Computed values

Formula	Symmetry	Case	Method	Remark	Result
polar orthorhombic (Pca21) ZrO2 with In on 3.12% of the cation sites and Ta on 3.12% of the cation sites	-	stress-free, one quasi-random Zr30InTaO64 cell	r²SCAN+rVV10	-	mean static permittivity (at fixed strain) 25.0; static permittivity along the long axis a (at fixed strain) 21.5; static permittivity along b (at fixed strain) 27.0; static permittivity along the polar axis c (at fixed strain) 26.7
Mo-for-Rh substitution at the Σ5 (310)[001] symmetric tilt grain boundary in RhAl of CsCl type	-	X_Rh substitutional at the GB, distance to GB plane 1.3 Å, one X atom per 0.84 nm²	r2SCAN	not checked against measurements	segregation energy from a substitutional site in bulk RhAl (negative if bound) 0.11 eV
amorphous In-Ga-Zn oxide (In:Ga:Zn = 4:2:3)	-	O atom (neighbours Ga at 1.78 Å (which has 4 O), In at 2.05 Å (5 O)), defect-free, quenched sample 4, 1 eV broadening, energy scale calibrated to ZnO's measured peak	LAK with a full core hole on r²SCAN geometries	not checked against measurements; a learned potential made the glass	peak cross-section of the O K-edge absorption (1st of 4 peaks) 1.02 Mb; peak cross-section of the O K-edge absorption (2nd of 4 peaks) 0.74 Mb; peak cross-section of the O K-edge absorption (3rd of 4 peaks) 0.40 Mb; peak cross-section of the O K-edge absorption (4th of 4 peaks) 0.42 Mb
gas-phase dissociative ionization e⁻ + GeH2Me2 → GeHMe2 + H⁺ + 2 e⁻	-	-	B2GP-PLYP-D3(BJ)//ωB97X-D3(BJ)	not checked against measurements	thermochemical threshold energy at 0 K 17.13 eV
wurtzite-type AlN with antimony substituted on 8.33% of the cation sites	-	zero stress, one Al44Sb4N48 special quasirandom structure (SQS)	r²SCAN+rVV10	-	volume per cation site 21.75 Å³; c/a ratio 1.621; mean internal parameter u 0.3892
amorphous InGaZnO4 with a low mass density of 5.53 g cm⁻³	-	Zn atom (bonded to 4 O; 3.18 Å from the defect) at an O vacancy holding one H (charge -1; as H on metal; the missing O was bonded to 1 Ga and 2 Zn; nearest metals Ga at 1.6 Å, Zn at 2.4 Å, Zn at 2.8 Å, Zn at 3.3 Å and Ga at 3.3 Å)	HSE06 on r²SCAN geometries	such values missed their lab check; a learned potential made the glass; metals trap two of the electrons, and in HSE06 such forms are almost never as stable as charge +1	quadrupole coupling C_Q of ⁶⁷Zn -23.0 MHz
monoclinic hafnium(IV) oxide	-	S(O), O site with 3 Hf ligands, mean bond length 2.08 Å, net spin moment 1 μB when the charge is +5 and 0 μB when it is +4	HSE06	it has rearranged away from the named sites; one charge is never the lowest (negative U); the same atoms are lower as another defect; an unsure charge correction; the host itself traps this carrier about as well	transition level above valence band (+5/+4) 0.32 eV; transition level below conduction band (+5/+4) 5.40 eV
amorphous ternary oxide containing indium and gallium in a mole ratio of 1 to 5	-	Ga atom (neighbours O at 1.90, 1.92 and 1.92 Å; nearest metal Ga at 3.11 Å; 1.74 Å from the defect) with the most spin in its sphere at an O vacancy (charge +1; the missing O was bonded to 3 Ga; nearest metals Ga at 1.7 Å, Ga at 2.7 Å, Ga at 2.7 Å, Ga at 3.2 Å and Ga at 3.3 Å)	r2SCAN	not checked against measurements; a learned potential made the glass; this method's Ga and In couplings were 30 to 70% too small in two measured radicals; the isotropic part lacks core polarization; this form is never the stable one in HSE06	isotropic ⁶⁹Ga hyperfine coupling 3987 MHz; principal ⁶⁹Ga hyperfine value (smallest in size) 3916 MHz; principal ⁶⁹Ga hyperfine value (middle in size) 3919 MHz; principal ⁶⁹Ga hyperfine value (largest in size) 4126 MHz
103° asymmetrical (1 3 -3)//(2 0 -3) grain boundary in TiSi2 (C54)	-	axis convention a < b < c	r2SCAN	not checked against measurements	grain boundary energy 1.09 J/m²
ZnS	F-43m	slip by 1/6[11-2] on (111), in the glide set, with 10×10²⁰ free electrons per cm³	HSE06 on r²SCAN geometries	not checked against measurements	unstable stacking fault energy (relaxed only along the normal) 744 mJ/m²; fault energy after the whole slip (relaxed only along the normal) 21.8 mJ/m²
[Sn(C3H4N2)(H2O)3]²⁺(aq)	-	distorted seesaw, singlet, ligand bound by 1 ring N, protonated at ring N; ligand, in any protonation state: pyrazole	ωB97M-V/SMD//B3LYP-D4 with no outer waters	-	HOMO energy -10.158 eV; LUMO energy (may be a diffuse state) 0.211 eV; continuum solvation energy -876.1 kJ/mol; dipole moment (about the center of mass) 10.15 D
gas-phase reaction Mo((CH3)3CN)2(N(CH3)2)2 → Mo(CH3C(CH3)N)((CH3)3CN)(N(CH3)2)2 + CH3	-	-	PBE0-D3(BJ)	not checked against measurements	reaction enthalpy at 298 K 254.1 kJ/mol; reaction entropy at 298 K and 1 bar 192 J/(mol K)
the gas-phase dissociative electron attachment e⁻ + Rh(acac)(chd) → Rh(chd) + acac⁻	-	acac: acetylacetonato, chd: 1,3-cyclohexadiene	PBE0-D3(BJ)//ωB97X-D3(BJ)	not checked against measurements	thermochemical threshold energy at 0 K 1.77 eV
gaseous ReO3Me	-	name: methyltrioxorhenium	binary-encounter-Bethe (BEB) theory on Hartree-Fock orbitals with an ωB97M-V threshold	not checked against measurements; Hartree-Fock's electronic state may differ from DFT's	total electron-impact ionization cross section at 12 eV 0.00366 Å²; total electron-impact ionization cross section at 15 eV 0.346 Å²; total electron-impact ionization cross section at 20 eV 2.03 Å²; total electron-impact ionization cross section at 30 eV 5.31 Å²; total electron-impact ionization cross section at 50 eV 8.52 Å²; total electron-impact ionization cross section at 70 eV 9.63 Å²
hydroxylated α-cristobalite SiO2(101) (single silanols, 4.9 OH/nm²)	-	N atom (in Cl2H2MoNO; bonded to 2 H and Mo; donating an H bond to O) of the adsorbed product of the step O-MoOCl3* + NH3 → O-MoOCl2(NH2)* + HCl (earlier: MoOCl4 binds at O-H and loses Cl as HCl), adsorbate coverage of 0.61 per nm²	r²SCAN ΔSCF on r²SCAN+rVV10 geometries	not checked against measurements; the product may have lower forms; less sure, as electrons probably drifted into a level that the hole pulls down	core-level N 1s binding-energy shift (relative to N bonded to 3 H in gaseous NH3) -1.20 eV; final-state (screening) part of the N 1s shift (relative to N bonded to 3 H in gaseous NH3) -3.15 eV
clean monoclinic ZrO2(-111) surface	-	Mo atom (bonded to 2 O and 2 Cl, and to 2 O of the surface) of intact adsorbed MoO2Cl2, adsorbate coverage of 0.75 per nm²	PBEsol ΔSCF on r²SCAN+rVV10 geometries	its lab check passed, but had no case like this; its calibration, in a metal, may not carry over; at best metastable, as a reacted form is lower; less sure, as electrons probably drifted into a level that the hole pulls down; functionals disagree widely; less sure for a transition metal in a compound	core-level Mo 3d5/2 binding energy (from the vacuum level of the adsorbate-free surface, calibrated to one measured line) 236.88 eV
surface reaction RhCl(PF3)2(ads) + B(ads) → Rh(PF3)2(ads) + BCl(ads) on Rh(111)	-	-	harmonic transition-state theory on optB88-vdW//rev-vdW-DF2	the same calculation in rev-vdW-DF2 missed its lab check on barriers	log10 of the forward rate constant in s⁻¹ (200 °C, per site at unit coverages) 8.8; log10 of the forward rate constant in s⁻¹ (300 °C, per site at unit coverages) 9.6; log10 of the forward rate constant in s⁻¹ (400 °C, per site at unit coverages) 10.1; log10 of the backward rate constant in s⁻¹ (300 °C, per site at unit coverages) 5.6
single nickel atom on the (110) face of tungsten	-	-	PBEsol	the same calculation in r2SCAN+rVV10 missed its lab check on barriers	hopping diffusion barrier in the easiest direction 0.505 eV
clean Si(001)-(2×1) with a subsurface As atom under the reaction site	-	reaction AsH3(g) → AsH2* + H* (dissociative adsorption) at the two atoms of one dimer (bare Si and bare Si), surface cell area 2.36 nm²	r²SCAN+rVV10	-	zero-point correction to the activation barrier (from the adsorbed state) -0.09 eV; zero-point correction to the transition-state energy (relative to the separated reactants) -0.01 eV; zero-point correction to the adsorption energy before reaction 0.07 eV; zero-point correction to the reaction energy (from the separated reactants to the product) 0.07 eV
a-InGaZnO (In:Ga:Zn = 2:1:1)	-	O atom (bonded to 2 In, 1 Ga and 1 Zn at 1.93 to 2.28 Å), quenched structure 4, no defects	HSE06 on r²SCAN geometries	such values missed their lab check; a learned potential made the glass	quadrupole coupling C_Q of ¹⁷O 2.69 MHz
amorphous Al2O3 with 7.2 OH per 100 Å² of surface	-	reaction O-H* + MoO2Br2 → O-MoO2Br* + HBr at a full inhibitor layer of aniline (bound by aniline + OH* → C6H6N* + H2O; 4.5 per nm²), less one molecule per cell,, 1.11 nm² supercell, gas pressure 10 Pa	transition-state theory on r²SCAN+rVV10	not checked against measurements; from a constrained structure, not a true saddle; one patch of a glass that a learned potential made; the products lie above the transition state; the slab has a lower form; with estimated vibrations	log10 of the prefactor of the reaction from the adsorbed state in s⁻¹ (400 °C) 13.3; log10 of the rate constant of the reaction from the adsorbed state in s⁻¹ (400 °C) 4.2
Mo⁻ + Cl channel of DEA to gaseous MoCl	-	-	ωB97M-V//ωB97X-D3(BJ)	not checked against measurements	thermochemical threshold energy at 0 K 3.23 eV
zinc blende gallium monophosphide	F-43m	O(i), electrically neutral	PBEsol (partly with r²SCAN force constants) + T-matrix and Boltzmann transport	the same calculation in r2SCAN missed its lab check; rough, as an atom is too loosely held to be harmonic	threshold defect concentration (lowering the lattice thermal conductivity at 300 K by 10%) 7.6e+18 cm⁻³; threshold defect concentration (lowering the lattice thermal conductivity at 300 K by 50%) 1.2e+20 cm⁻³
subsurface H interstitial in CoSi(100) (Co/Si termination)	-	most stable subsurface site at depths of 2.15 to 4.3 Å, 1.3 H per nm²	rev-vdW-DF2	this method missed its lab check on pure metals	energy relative to H on the surface 1.00 eV